DFT results

BaSr2TiSn2O9 [P-3m1] / DFT (PBEsol) (remark: doubtful: it includes the strain energy of another functional's geometry) / E_mix (ref. BaSr2Ti3O9 and BaSr2Sn3O9, both P-3m1) -2.780 meV atom⁻¹
BaSr2Ti2SnO9 [P3m1] / rigid-ion Morse (force field) (remark: doubtful: the cell and its end members may not have kept one structure) / E_mix (ref. BaSr2Ti3O9 and BaSr2Sn3O9, both P-3m1) -1.727 meV atom⁻¹